DFT results

- U₃SrBa₂N₈ (space group R3m, no. 160): r²SCAN in-plane (ab) electron effective mass 21 m_0, effective mass of electrons along the crystallographic c axis 25 m_0
- GaTaTi₂C₂ (space group P6₃/mmc, no. 194): r²SCAN plasma energy 3.21 eV, r.m.s. Fermi speed 3.74 ×10⁵ m/s, ρ0 × λ 19.7 ×10⁻¹⁶ Ω m², smallest principal plasma frequency 3.19 eV, maximum Drude plasma frequency 3.22 eV, ρλ product along the best axis 19.4 ×10⁻¹⁶ Ω m²